Computed values

Task: estimate the r2SCAN result for cleavage along the (100) plane of hafnium(IV) oxide (space group P42/nmc) (tetragonal structure, cut between atomic planes 1.79 Å apart, with Hf and O outermost on both sides).
Answer: traction (at a rigid opening of 1.4 Å) 16.5 GPa, traction (at a rigid opening of 1.9 Å) 8.60 GPa, traction (at a rigid opening of 2.6 Å) 3.30 GPa and traction (at a rigid opening of 3.6 Å) 0.84 GPa